First-principles data

Formula; Space group; System; Method; Average volume per atom [A^3/atom]
ordered Sn0.75Si0.25; No. 44; -; DFT-LDA; 30
ordered CrS1.5Se0.5; No. 156; -0.5% biaxial strain in the (0001) plane; rev-vdW-DF2; 17